First-principles data

Compound & Symmetry & System & Theory & Remark & Result \\
\hline
OH-terminated amorphous SiO2 (4.1 OH nm⁻²) & - & band of the bend of CH bonded to two C and Hf (mixed with the C-C stretch of CH bonded to two C and Hf; the highest in wavenumber of 5 such; 2 modes per cell) at the reacting site before the step O-H* + O-Hf(C5H5)(NMe2)2* → (O)2Hf(C5H5)(NMe2)* + HNMe2 (earlier: HfCp(NMe2)3 binds at O-H and loses NMe2 as HNMe2), computational cell 1.5 nm² in area & rev-vdW-DF2 & not checked against measurements; one small patch, and a learned potential made the glass & out-of-plane IR intensity per cell 3.4 km/mol \\
t-ZrO2 & - & interstitial potassium, μi = μi(pure element) for every species & hybrid DFT (HSE06) & a lower state may be missing; not checked against measurements & formation energy with the Fermi level at midgap 4.55 eV; energetically most favorable charge state, Fermi level halfway between VBM and CBM 1 e; formation energy at the VBM for charge state +1 1.68 eV; formation energy at the VBM for charge state 0 6.76 eV \\
SiO2/4H-SiC(11-20) & - & C atom (bonded to 4 Si at 1.75 to 1.93 Å; 1.7 Å from the defect's centre; 2.3 Å into the 4H-SiC from the interface) at a Si dangling bond (backed by three C) (charge +1; 1.1 Å into the 4H-SiC from the interface) in a stack & r2SCAN ΔSCF on HSE06 geometries & atoms' shifts narrowly missed their lab check; one small model of the interface & change in the same atom's C 1s binding energy on introducing the defect 1.14 eV \\
reaction Mo(NH)* → Mo* + NH* on Mo/N-terminated β-Mo2N(001) & - & - & harmonic transition-state theory on optB88-vdW//rev-vdW-DF2 & the same calculation in rev-vdW-DF2 missed its lab check on barriers; the saddle has no imaginary mode on a rigid slab; the barrier may be too low, as DFT didn't follow the whole path & log10 of the reverse reaction rate per site in s⁻¹ at unit coverages and 300 °C 5.0 \\
trigonal Pd2In3 & P-3m1 & - & TASK & not checked against measurements & ρλ along the a axis at constant λ 13.3 ×10⁻¹⁶ Ω m²; ρ₀λ product along c (constant mean free path approximation) 19.4 ×10⁻¹⁶ Ω m²; direction-averaged ρ₀λ product (constant mean free path approximation) 14.8 ×10⁻¹⁶ Ω m² \\
the gas-phase dissociative ionization e⁻ + Sb(vinyl)3 → Sb(vinyl)2 + C2H3⁺ + 2 e⁻ & - & - & r2SCAN-D4//ωB97X-D3(BJ) & not checked against measurements & thermodynamic threshold energy at 0 K 11.15 eV \\
D022 Al3Nb(112) / 7.3 F atoms per nm² / D022 Al3Nb(112) junction & - & lower layer first, close-packed directions parallel, aligned electrodes & LAK + Landauer transport & the same calculation in r2SCAN missed its lab check on sharp joins of pure metals; an idealized interface; sensitive to the cell, as the crystal has few channels; a lower structure may exist & specific resistance 16.3 fΩ m²; average reflection probability R 61.3 %; ballistic Landauer conductance per unit area 0.03751 ×10¹⁵ S/m² \\
vacant O site with NH introduced, near the interface of amorphous HfO2 on amorphous In2O3 & - & 0.0 Å into the a-HfO2 from interface 1 & hybrid DFT (HSE06) & one site in one model; a lower structure may be missing; the passivant doesn't stay bonded at the defect; its depth differs with its charge; not checked against measurements & BE relative to a free NH radical (positive = bound), charge state +2 initial and final 1.83 eV \\
amorphous HfO2 with 6.7 F per nm² & - & reaction Hf* + 4 F* + 2 SiBr4(g) → Hf vacancy + HfF2Br2(g) + 2 SiFBr3(g) at a top Hf atom (originally bonded to 5 F and 1 O), 1.19 nm² cell & rev-vdW-DF2//r2SCAN+rVV10 & r2SCAN+rVV10 missed its lab check on which materials etch; one patch of a glass that a learned potential made; the surface is metastable, as it has a lower form & overall reaction energy, normalised to the number of atoms removed 2.88 eV \\
calcium- and hafnium-codoped wurtzite GaN, with 16.7% and 16.7% of cation sites occupied, respectively & - & 0 GPa, Ga32Ca8Hf8N48 quasirandom supercell, single configuration & DFT (PBEsol) & not checked against measurements & ε⊥^S (static, E ⊥ c) 11.68; static k value along c at fixed strain 14.26 \\
the reaction Ru(CH2CHCH2)2(cod)* + O* → Ru(CH2CHCH2)(CH2CCH2)(cod)* + OH* on Ru(0001) & - & cod: 1,5-cyclooctadiene & harmonic transition-state theory on RPBE//rev-vdW-DF2 & - & log₁₀(k1/s⁻¹), forward step, per site with θ = 1 for each adsorbed reactant, T = 200 °C 0.0; log₁₀(k1/s⁻¹), forward step, per site with θ = 1 for each adsorbed reactant, T = 300 °C 2.3; log₁₀(k1/s⁻¹), forward step, per site with θ = 1 for each adsorbed reactant, T = 400 °C 3.9 \\
missing O atom near the interface of amorphous SiO2 with amorphous InGaZnO4 & - & 0.1 Å from interface 2 in a-SiO2, coordinated by 2 In and 1 Si & HISS & one site in one model; a nearby site is lower; a lower state of another sort isn't counted; the same calculation in HSE06 missed its lab check & Fermi level above the amorphous InGaZnO4 VBM at which charge states +2 and 0 have equal formation energy 2.63 eV \\